Calculated properties

compound & system & method & remark & molecular adsorption energy, E(surface + molecule) − E(surface) − E(molecule) [eV] \\
\hline
bare Ru(0001) & RuO4 adsorbed on a full inhibitor layer of butanal (bound by butanal → C4H7O* + ½ H2; 3.8 per nm²), less one molecule per cell,, 1.57 nm² cell & rev-vdW-DF2//r²SCAN+rVV10 & not checked against measurements; its electronic state is in doubt & -3.72 \\